Computed values

Q: What does HSE06 give for polar o-Hf$_{0.5}$Zr$_{0.5}$O$_{2}$ with 12.5% of the cations replaced by Sn (fully relaxed Hf$_{14}$Zr$_{14}$Sn$_{4}$O$_{64}$ supercell, one special quasi-random structure) (remark: not checked against measurements)?
A: The a is 5.296 Å, the b-axis length is 5.035 Å and the lattice constant c is 5.082 Å.